Computed values

crystal  system  method  remark  out-of-plane distance between metal-ion layers 1 and 2, numbered from the positively poled face [Å]  out-of-plane distance between metal-ion layers 2 and 3, numbered from the positively poled face [Å]  out-of-plane distance between metal-ion layers 3 and 4, numbered from the positively poled face [Å]  out-of-plane distance between metal-ion layers 4 and 5, numbered from the positively poled face [Å]  out-of-plane distance between metal-ion layers 5 and 6, numbered from the positively poled face [Å]  out-of-plane distance between metal-ion layers 6 and 7, numbered from the positively poled face [Å]
unsupported 8-cation-layer (101) slab cleaved from ferroelectric o-Hf0.5Zr0.5O2 (Pca21)  polar axis: c, cation order: alternating Hf/Zr planes, added O (as peroxide): 3 per face per 37 Å² cell  r2SCAN+rVV10  not checked against measurements  1.681  2.066  1.896  1.801  1.919  1.829